| Compound | Symmetry | Functional | Formation energy [eV/atom] |
|---|---|---|---|
| GaAlBN3 | P3m1, #156 | PET-OMat-S (machine-learned potential) | -0.75 |
| IrCoSi4 | R-3m, #166 | DFT-PBE | -0.46 |
| TiWCS | P-6m2, #187 | PET-OMat-S (machine-learned potential) | -0.69 |
| Co5Ni5B2 | F-43m, #216 | DFT-PBE | -0.05 |